Within r2SCAN+rVV10, the (001) surface of rutile (P42/mnm) GeO2 (with water at a chemical potential of -1.5 eV from a free molecule's energy at 0 K, lowest termination found) (remark: this method missed its lab check) is found to have an E_surf of 1.90 J/m2.